{"compound": "AuAgBa2Sb2", "space_group": "P-6m2", "system": "neutral antisite silver on the barium sublattice (AgBa), simulation box of 24 atoms", "method": "AM05", "density of states within about 0.4 eV of the Fermi energy [states/eV per atom]": 0.200}
{"compound": "ZnMgSe2(100) surface", "space_group": "Pmn21", "system": "10.2 Å thick", "method": "PBEsol", "electron affinity [eV]": 3.71}
{"compound": "InGa7P5As3", "space_group": "Pm", "system": "C substituting for P (site 1 of 5), 1 in 10", "method": "r2SCAN", "calculated max. energy gap near EF [eV]": 1.004, "calculated energy gap between occupied and unoccupied states [eV]": 0.000}
{"compound": "Pd6SiSb2(10-10) surface", "space_group": "P-62m", "system": "12.1 Å thick", "method": "r2SCAN+SOC", "remark": "doubtful: it includes the strain energy of another functional's geometry", "surface energy γ [J/m^2]": 0.83}
{"compound": "Bi3AsSe3", "space_group": "P21/m", "method": "r2SCAN", "shortest interatomic distance d_min [Å]": 2.668}
{"compound": "La4Sb3O4", "space_group": "C2", "system": "neutral lanthanum vacancy (VLa) (site 3 of 3), 33 atoms per supercell, pure elements as reference", "method": "r2SCAN", "remark": "doubtful: it includes the strain energy of another functional's geometry", "defect formation enthalpy ΔHf [eV]": 6.96}
{"compound": "Al2In4NP5", "space_group": "Pm", "system": "germanium on the phosphorus site (GeP) (site 4 of 5), 1 in every 10 substituted", "method": "r2SCAN+D3(BJ)-ATM", "ΔE_sub [eV]": 1.78}
{"compound": "Pd6SrSi4", "space_group": "P-6m2", "method": "HSE06", "density of states within about 0.4 eV of the Fermi energy [states/eV per atom]": 0.300}
{"compound": "GaAg3Pd4(100) surface", "space_group": "I4/mmm", "system": "4.2 Å thick", "method": "r2SCAN", "mean nearest-neighbour distance [Å]": 2.609, "film thickness t from the outermost nuclear positions [Å]": 3.407, "shortest interatomic distance d_min [Å]": 2.503}
{"compound": "ZnRu2W(110) surface", "space_group": "P4/mmm", "system": "6.5 Å thick", "method": "vdW-DF3-opt1", "workfunction [eV]": 5.09}
{"compound": "Cu2NiLa", "space_group": "R3m", "method": "PBEsol", "average volume per atom [Å^3/atom]": 17.4}
{"compound": "Al2Ga3P2Sb3", "space_group": "Cm", "method": "vdW-DF3-opt2", "calculated max. energy gap near EF [eV]": 0.559, "calculated energy gap between occupied and unoccupied states [eV]": 0.559}